Computed values

formula & symmetry & system & method & result \\
\hline
CuNiTe & F$\bar{4}$3m, no. 216 & - & r²SCAN & enthalpy of formation -0.1 eV atom⁻¹ \\
Rb2Hg2SnTe4 & C2/m & - & r2SCAN+rVV10 & m$_e$* along b 0.21 m₀; electron effective mass along the a axis 0.36 m₀; effective electron mass along c* 2.3 m₀ \\
Ca$_2$Rh$_5$B$_4$ & Fmmm, no. 69 & - & r²SCAN & mean Bader charge on calcium atoms 1.42 e; mean Bader charge on rhodium atoms -0.49 e; mean Bader charge on boron atoms -0.10 e \\
Y$_6$RhBr$_{10}$ & P$\bar{1}$, no. 2 & - & r2SCAN+rVV10 & saturation magnetization 0.022 T \\
MgNiSn & F-43m & 119Sn Mössbauer spectrum & r²SCAN & Sn Mössbauer shift δ (w.r.t. CaSnO$_3$ or SnO$_2$) 1.77 mm/s; quadrupole splitting (QS) at the Sn site 0.00 mm/s \\
SrCoSi$_2$ & Cmcm, no. 63 & - & r²SCAN & mean Bader charge on strontium atoms 1.31 e; mean Bader charge on cobalt atoms -0.90 e; mean Bader charge on silicon atoms -0.20 e \\
CaNiIO6 & P312 & - & r²SCAN & total magnetic moment per atom 0.1 μB/atom \\
CoRhGa$_2$ & P4/mmm, no. 123 & - & r²SCAN & closest Co–Ga contact distance 2.50 Å; closest Rh–Ga contact distance 2.59 Å \\
BaAg$_4$As$_3$ & P4/mmm, no. 123 & - & r²SCAN & ρ × λ (worst axis) 28.3 ×10⁻¹⁶ Ω m² \\
Ra3Bi2FeO9 & P-3m1 & - & r2SCAN+U & average volume per atom 15 Å³/atom \\
LiBa2As2 & C2/m & - & r2SCAN+rVV10 shifted to the HSE06 gap & n (λ = 589 nm, E at 42° to c) 3.51; real part of the refractive index for E ∥ b at 589 nm 3.50; refractive index for 589 nm light polarised at an angle of 22° to the a-axis 4.41 \\
MgHfIn & P63/mmc & - & r²SCAN & V$_{zz}$(Mg) 0.97 ×10²¹ V/m²; Mg-site field-gradient asymmetry parameter 0.00; Mg quadrupolar coupling constant C$_Q$ (absolute value) 4.65 MHz; highest ν$_{NQR}$(Mg) 1.40 MHz; V$_{zz}$(Hf) -32.9 ×10²¹ V/m²; Hf-site field-gradient asymmetry parameter 0.00 \\
TlMnO$_3$ & C2/c, no. 15 & - & r2SCAN+U & maximum integrated spin magnetization within an atomic sphere 3.35 μ_B; energy by which the best altermagnetic configuration is favored over the best non-altermagnetic one -483 meV per magnetic atom \\
Na2CaNpO4 & P2/m & - & r2SCAN+U & saturation magnetization 0.31 T \\
AgCrIO$_6$ & P$\bar{3}$1c, no. 163 & - & r²SCAN & abs(m$_{spin}$) on Ag (SOC) 0.25 μ_B; abs(m$_{spin}$) on Cr (SOC) 1.99 μ_B; net spin moment with SOC 2.01 μB per formula unit \\
layered perovskite La$_2$Ti$_2$O$_7$ & P2$_1$, no. 4 & - & r2SCAN shifted to the HSE06 gap & direct absorption edge (α = 1 μm⁻¹) 4.58 eV; theoretical absorption onset relative to the band gap 0.10 eV; direct absorption edge (α = 10 μm⁻¹) 4.97 eV; coefficient of direct absorption for 589 nm light 0.00 per μm; ideal solar cell efficiency for a 0.5 μm thick absorber with direct absorption only 0.0 % \\
AgHgGe$_2$O$_6$ & C2/c, no. 15 & - & r²SCAN & theoretical minimum direct energy gap 0.72 eV; theoretical band gap with SOC 0.68 eV \\
Gd$_5$CuBi$_3$ & P6$_3$/mcm, no. 193 & - & r2SCAN+rVV10 & closest Gd–Cu contact distance 2.89 Å; closest Gd–Bi contact distance 3.18 Å; first-neighbor distance r(Gd–Gd) 3.23 Å \\
TaRh$_4$In$_3$ & P4/mmm, no. 123 & - & r²SCAN & interband ε$_2$ at 0.5 eV 54; interband ε$_2$ at 0.75 eV 46; interband ε$_2$ at 1 eV 31; interband ε$_2$ at 1.25 eV 21; interband ε$_2$ at 1.5 eV 18; interband ε$_2$ at 2 eV 18 \\
LiMn$_2$F$_7$ & C2/c, no. 15 & - & r2SCAN+U & saturation magnetization 0.82 T \\
Pd3ZnIn2 & P4/mmm & - & r²SCAN & reflectivity at 450 nm 39 %; reflectivity at 550 nm 42 %; reflectivity at 633 nm 74 %; reflectivity at 650 nm 78 % \\
RbGeSbS$_4$ & P2$_1$/c, no. 14 & - & r2SCAN+rVV10 & Ge quadrupolar coupling constant C$_Q$ (absolute value) 28.0 MHz; highest ν$_{NQR}$(Ge) 4.56 MHz; V$_{zz}$(Sb) -17.5 ×10²¹ V/m²; Sb-site field-gradient asymmetry parameter 0.19; Sb quadrupolar coupling constant C$_Q$ (absolute value) 229 MHz; highest ν$_{NQR}$(Sb) 68.3 MHz \\
KCu$_2$H$_3$Se$_2$O$_{10}$ & C2/m, no. 12 & - & r²SCAN & shear modulus of elasticity 28.4 GPa; modulus of elasticity 72.3 GPa; Poisson's ratio σ 0.27; mass per unit volume 3.95 g/cm^3; inverse volume compressibility 51.1 GPa; A^U 0.64 \\
La$_3$Au$_2$Al$_7$ & R$\bar{3}$m, no. 166 & - & r²SCAN & ρ × λ (worst axis) 29.8 ×10⁻¹⁶ Ω m² \\